First-principles data

1. non-crystalline In–Ga–Zn oxide with [In]:[Ga]:[Zn] = 2:1:1, In atom (bonded to 6 O at 2.07 to 2.23 Å) (the lower in coupling of 2 such), defect-free quenched configuration #8: LAK on r²SCAN geometries (remark: such values missed their lab check, which had only other elements; a learned potential made the glass) C_Q(¹¹⁵In) -150 MHz
2. hydroxylated monoclinic HfO2(-111), with 2.3 terminal OH and 2.3 bridging OH per nm², band of the skeletal bend at W bonded to five F and two O (mixed with the skeletal bend at Hf bonded to F and six O; one mode per cell) at the reacting site after the step O-H* + WF6 → O-WF5* + HF, 1.3 nm² cell: rev-vdW-DF2 (remark: such values missed their lab check in r2SCAN+rVV10; other bonds also changed, which the equation doesn't show; the product may have lower forms; less sure, as it couples to atoms that were held) harmonic wavenumber 307 cm⁻¹
3. MoSi<sub>2</sub> (space group #139), cleavage fracture on a (001) plane decorated with Sb_Si substitutional defects, C11b-type structure, Sb coverage 2.44 nm⁻² (1 per 4 in-plane primitive cells), neutral supercell, cut across a 1.33 Å interplanar gap, both faces Si-terminated: r²SCAN+rVV10 on r²SCAN geometries (remark: not checked against measurements) W<sub>sep</sub>(with Sb) − W<sub>sep</sub>(pure) per Sb atom for rigid cleavage -2.07 eV, ideal cleavage strength (rigid separation, estimated at the opening where the r2SCAN stress peaks) 32.4 GPa, relative change in maximum cleavage stress with respect to the pristine crystal, estimated at the separation where the r²SCAN traction peaks -10.9 %
4. B-doped silica glass with B/Si = 4/15 (simulated as Si<sub>30</sub>B<sub>8</sub>O<sub>72</sub>), one NH3 molecule: transition-state theory on rev-vdW-DF2 on r²SCAN+rVV10 geometries (remark: not checked against measurements; the glass is a bond-switching model; may hold only below about 10^-2 Pa; uncertain by an order of magnitude or more; a real film may be far more permeable; in some cells a lower path may be missing) log10 P (P in mol m⁻¹ s⁻¹ Pa⁻¹, dilute gas, 25 °C, median of 5 cells) -28.4